{"compound": "MgPt2Pd8", "space_group": "P-1", "system": "neutral Pt vacancy, 33-atom cell", "method": "GGA-PBEsol", "density of states within about 0.4 eV of the Fermi level [states/eV per atom]": 1.276}